DFT (r2SCAN) gives AgBa4Ge3 (#25) a per-atom electron population of the occupied Ba(5p) states of 6.0, a barium 5p band centre (filled states only, Fermi level at zero) of -14.11 eV, a per-atom electron population of the occupied Ag(4d) states of 9.8, a silver 4d band centre (filled states only, Fermi level at zero) of -4.93 eV, a per-atom electron population of the occupied Ge(4s) states of 1.7 and a germanium 4s band centre (filled states only, Fermi level at zero) of -7.88 eV.
r2SCAN+rVV10 gives ZrSc3Tl3Te8 (#166) a D(EF) with spin-orbit interaction of 0.03 per eV per atom.
r2SCAN+rVV10 predicts that InLaBaSe4 (#11) has a valence-band separation Ev1 − Ev2 of 0.20 eV.
DFT (r2SCAN) predicts that Ba2LaReO6 (Fm-3m) has a principal EFG component Vzz at the Ba site of 0.00 ×10²¹ V/m², a principal EFG component Vzz at the La site of 0.00 ×10²¹ V/m², a principal EFG component Vzz at the Re site of 0.00 ×10²¹ V/m², a principal EFG component Vzz at the O site of 1.10 ×10²¹ V/m², an O quadrupolar asymmetry parameter ηQ of 0.00 and a magnitude of the O quadrupole coupling constant of 0.683 MHz.
r2SCAN+rVV10 gives Ag2Cu2Cl5 (P21/m) a m*e (∥ layers) of 5.1 m₀, an electron density-of-states effective mass of 7.3 m₀, an effective density of states in the conduction band at room temperature of 5e+20 cm^-3, an E(next same-spin CB) − E(lowest CB) of 0.00 eV, a mh of 1.7 m₀ and an in-plane hole effective mass of 1.2 m₀.
DFT (r2SCAN) predicts that Pd5LaP2 (#71) has a Fermi-level density of states of 0.48 per eV per atom.
DFT (r2SCAN) predicts that Ag2Zn3Al (C2/m) has a spectral width of the indefinite-permittivity range of 0.00 eV and a mean imaginary dielectric constant ε₂ due to interband transitions at wavelengths of 800 to 2500 nm of 67.
DFT (r2SCAN) gives MnNi6Ir2 (P-1) a heat of formation of -0.06 eV atom⁻¹.